Calculated properties

| formula | symmetry | system | theory | remark | result |
|---|---|---|---|---|---|
| trigonal Ti6NO2 | P-31m | - | MACE-MPA-0 (machine-learned potential) | without LO-TO splitting | top optical phonon 486 cm-1 |
| Pt5Zn4Ga | P4/mmm | - | DFT-PBEsol | - | density of states within about 0.2 eV of the Fermi level 0.230 states/eV per atom; shear modulus (Hill average) 68.58 GPa; Young's modulus (Hill average) 184.9 GPa; elastic constant C11 335.1 GPa; elastic constant C12 111.2 GPa; elastic constant C13 172.1 GPa |
| trigonal Ir2YO6 | P-31m | - | MACE-MPA-0 (machine-learned potential) | - | volume 13 Å³/atom |
| rhombohedral LaPt4CuGa2 | R-3m | Si-on-Ga substitution, 1/8 substitution | MS-PBEl | - | density of states within about 0.4 eV of the Fermi level 0.391 states/eV per atom |
| monoclinic ordered MoS0.6Se1.4 | Cm | 2D sheet, 1 layer thick | rVV10 | doubtful | ionization energy 5.7 eV |
| RbTiSe2 | C2/c | - | HSE03 | doubtful | hole mass (harmonic mean over directions) 3.936 m_e |
| tetragonal Cs3GeF7 | P4/mbm | neutral vacant Cs site (10-fold site), 44-site supercell | DD-RSH-CAM | - | calculated widest gap near the Fermi level 6.941 eV; calculated gap between filled and empty levels 2.446 eV; net spin moment of the cell 1 μB; largest spin moment on one atom 0.474 μB |
| tetragonal Ta5Nb4Pt(1 0 1) surface | P4/mmm | 9.6 Å slab | PET-OMat-S (machine-learned potential) | - | surface energy 2.4 J/m2 |